Calculated properties

With r2SCAN, we obtain for Gd3Pd3CdSn2 (space group Amm2) a net moment of 2.45 μB per atom.
Calculations on Au substituting for Pt (next to 8 Pt and 4 Zn) in Pt5Pd2Zn (space group I4/mmm) (1 in 25) with optPBE-vdW yield a substitution energy of 0.51 eV.
Calculations on chromium at the manganese position (Cr_Mn) in rhombohedral Tl2MnSnCl6 (space group R-3) (1 in 4) with HSE06 (remark: not the ground state) yield a net spin moment of the cell of 19 μB and a largest spin moment on one atom of 4.549 μB.
Calculations on orthorhombic Cs2GeAs2 (space group Ibam) with HSE06 yield a theoretical widest gap near the Fermi level of 1.631 eV and a theoretical gap between filled and empty levels of 1.631 eV.
With HSE06, we obtain for gold at the silicon position (Au_Si) in Mn5Si3-type Y5Si3 (1 in 12) a density of states within about 0.4 eV of the Fermi level of 0.510 states/eV per atom.
With SOGGA, we obtain for a slab cut parallel to the (001) plane of TiIn (about 10 Å thick ({10-10} on the underlying hexagonal axes)) (remark: doubtful: the cells may be in different spin or electronic states, so their differences needn't come from the stated change) a work function of 4.68 eV.
Calculations on Ba substituting for La in La2Ir3CoSi4 (space group P-4m2) (1 in 6) with HSE06 yield a density of states within about 0.4 eV of the Fermi level of 0.299 states/eV per atom.
With WC, we obtain for orthorhombic Ca2Pd2Cu (space group Immm) a density of states within about 0.2 eV of the Fermi level of 0.342 states/eV per atom.
Calculations on a neutral silver monovacancy (V_Ag) (next to 4 Ag and 8 Au) in monoclinic Au7Ag5 (space group C2/m) (36-atom cell) with r2SCAN-L yield a density of states within about 0.4 eV of the Fermi level of 0.261 states/eV per atom.
With r2SCAN, we obtain for the (10-10) surface of Hf3Pt2NiAl3 (space group P-62m) (18.3 Å film) a surface energy of 2.22 J/m².
With r2SCAN, we obtain for a neutral Mg vacancy (next to 1 Au, 6 Mg and 3 Rh) in Mg8Rh2Au (space group P-1) (33-atom cell, from the pure elements) a defect formation energy of 1.07 eV.
Calculations on hexagonal Sc6PtS2 (space group P-62m) with r2SCAN yield a bulk modulus of 89 GPa.
In experiments on undoped LiYF4 (I41/a), the optical gap is 10.7 eV (single crystal, reflection spectra). Calculations on lanthanum at the yttrium position (La_Y) in tetragonal LiYF4 (1 in 4) with HSE06 yield a theoretical widest gap near the Fermi level of 10.07 eV and a theoretical gap between filled and empty levels of 10.07 eV.
Calculations on hexagonal ZrTaAlC (space group P63mc) with SevenNet-l3i5 (machine-learned potential) yield a bulk modulus of 144 GPa.
Calculations on the (100) face of tetragonal Rb2NiCl5 (space group I4mm) (14.1 Å film) with PBEsol yield an electron affinity of 5.76 eV.
With r2SCAN+SOC, we obtain for antimony at the silicon position (Sb_Si) in orthorhombic Sc5Si2Bi (space group Fmmm) (1 in 8) a density of states within about 0.4 eV of the Fermi level of 1.044 states/eV per atom.